## chalcopyrite BeGeP2, -3% [001] uniaxial strain
GGA-PBEsol results
energy relative to the unstrained cell: 6.175 meV/atom
uniaxial stress, positive in tension: -3.647 GPa